BaBiO(AsO4) (C2/m) was studied in r2SCAN meta-GGA, where its modulus of the bismuth nuclear quadrupole coupling e²Qq/h equals 867 MHz, its highest nuclear quadrupole resonance frequency of bismuth equals 140 MHz, its EFG tensor eigenvalue Vzz for As equals -5.82 ×10²¹ V/m², its asymmetry parameter η of the As EFG tensor equals 0.09, its modulus of the arsenic nuclear quadrupole coupling e²Qq/h equals 43.8 MHz and its highest nuclear quadrupole resonance frequency of arsenic equals 21.9 MHz.
cubic HfZrFe2 (Fm-3m) was studied in r2SCAN meta-GGA, where its E_f equals -0.07 eV atom⁻¹.